First-principles data

According to rev-vdW-DF2, the band of the symmetric B-H stretch of BH2 bonded to Si (one mode per cell) at the reacting site after the step BH3(g) → BH2* + H* (at two bonded surface atoms (bare Si and bare Si)) on otherwise hydrogen-terminated Si(110) surface (1.3 nm² surface cell) (remark: not checked against measurements; the product may have lower forms) has an infrared intensity (per cell, field normal to the surface) of 31 km/mol.